ωB97M-V/C-PCM//B3LYP-D4 run on In-O bond breaking by HF(aq) plus H3O⁺(aq) in In2O3 modeled as an In(OH)2(H2O)-OIn(OH)2(H2O) cluster, 3 further explicit waters, etchant at 1 mol/L, its parts already together, a path on which the metal first binds the new group (remark: this method missed its lab check; a structure keeps a stray imaginary mode; includes the metal's uptake of water; the metal may hold too few waters; forms with a further bridge, which can be much lower, were left out) finished: G(first intermediate) − G(separated reactants) at 25 °C (intermediate with the bond intact and a new non-water group on the metal) = -188.3 kJ/mol